Simulation summary

When KV₅Se₈ (#12) is calculated with r²SCAN, the average volume per atom is 21.2 Å³ per atom.

We ran r2SCAN+rVV10 on PbSiO₄ (#141) and found that its formation energy from the elements is -1.91 eV/atom.

We ran r²SCAN on the (211) facet of Co₂WAl (#225) and found that its γ_surf is 2.90 J/m^2.

When Ba4Sr4Y4Al3SiO17N2F (Cm) is calculated with HSE, the calculated band gap is 4.06 eV.

When KSr₄P₂I₃ (#166) (start: r²SCAN) is calculated with GW (G0W0 from r2SCAN), the calculated band gap is 3.05 eV.

When Mg₃N₂ (trimagnesium dinitride) (#167) is calculated with r²SCAN, the formation energy from the elements is -0.87 eV/atom. In the lab, Mg3N2 (Ia-3) shows a formation enthalpy of -110.24 kcal/mol (298.15 K).

When ScAlO3 (R3c) is calculated with r²SCAN, the r2SCAN high-frequency relative permittivity is 3.91.

When Ca36RhN11Te18 (P321) is calculated with HSEsol, the average volume per atom is 24.5 Å³ per atom.

When Fe₇Cu₄Si₃ (#65) is calculated with r²SCAN, the volumetric mass density is 7.60 g/cm³, the energy of cohesion is 4.58 eV/atom and the density of states at the Fermi level is 0.35 per eV per atom.

When BaCd₄Al₁₂S₂₁ (#42) is calculated with r2SCAN+rVV10, the modulus of rigidity is 23 GPa and the modulus of elasticity is 57 GPa.

When the (101̄4) facet of Al₃VO₆ (#155) is calculated with r2SCAN+U, the valence band maximum below the vacuum level is 4.82 eV.

We ran r²SCAN on Ga₂GeO₅ (#15) and found that its formation energy from the elements is -1.94 eV/atom.

We ran r²SCAN on Rh₂In₂Sn (#11) and found that its modulus of rigidity is 53 GPa and its modulus of elasticity is 140 GPa.

When SrHf₂Ta₂N₅ (#166) is calculated with r²SCAN, the magnetic moment is 0.00 μ_B/atom.

We ran r²SCAN on the (100) facet of Zr₃GeO₇ (#2) and found that its valence band maximum below the vacuum level is 6.44 eV.

We ran r²SCAN on Zn₃OH₂(OH)₂ (#44) and found that its magnetic moment is 0.00 μ_B/atom.

When Ba3ScHfZrO8F (Amm2) is calculated with HSE06 (on a learned potential's structures, which DFT didn't relax again where its forces were small, with any size correction from that potential's own relaxations, and in HSE06's lattice) (remark: here with no correction for the supercell's size), the HSE06 diffusion barrier for interstitial hydrogen along the most favourable path is 0.54 eV.

When YZrAs (#129) is calculated with r²SCAN, the magnetic moment is 0.19 μ_B/atom.

We ran r²SCAN on ScVCo₂Bi₂ (#122) and found that its magnetic moment is 0.00 μ_B/atom.

We ran r²SCAN on Mg₂BeAsBrCl₂ (#164) and found that its formation energy from the elements is -1.44 eV/atom.

When NaSmS2 (R-3m) is calculated with DD-r2SCANH (remark: 4f levels left out), the bandgap difference (lowest direct − fundamental, DD-r2SCANH) is 0.75 eV.

We ran HSE on Al₂SeS (#160) and found that its calculated band gap is 2.23 eV.

We ran r²SCAN on MgGaAlTe4 (I-4) and found that its average volume per atom is 32.9 Å³ per atom.

When Ba₂CaCu₂Si₂ (#166) (treated as non-magnetic) is calculated with r2SCAN+rVV10, the calculated band gap is 0.00 eV.

When Ti13Ta4O4N15 (P-3m1) is calculated with r²SCAN, the formation energy from the elements is -1.98 eV/atom.

We ran HSE on W2Te2SeS (P21/c) and found that its calculated band gap is 1.28 eV.

When the (100) facet of MgNbAl₂ (#123) is calculated with GGA-PBEsol, the γ_surf is 1.44 J/m^2.

When the (110) surface of Na2PaBr6 (Pnnm) (slab: large) is calculated with the study of adsorption in HSE06+D4 (starting from r2SCAN+rVV10's structures), the energy of adsorption of CO from the D4-corrected HSE06 hybrid functional is -0.34 eV.

We ran r²SCAN on the (0001) facet of CoAlO₃ (#194) (treated as non-magnetic) and found that its valence band maximum below the vacuum level is 6.51 eV.

When NbSiO4 (I41/amd) is calculated with r²SCAN, the volumetric mass density is 4.80 g/cm³, the E_compound − E_competing phases is 101 meV per atom and the energy of cohesion is 6.55 eV/atom.

When CrZr₂V₂O₁₂ (#60) is calculated with r²SCAN, the formation energy from the elements is -2.77 eV/atom.

We ran r2SCAN+U+rVV10 on Cu9O8(O2) (P-1) and found that its bulk modulus B is 112 GPa.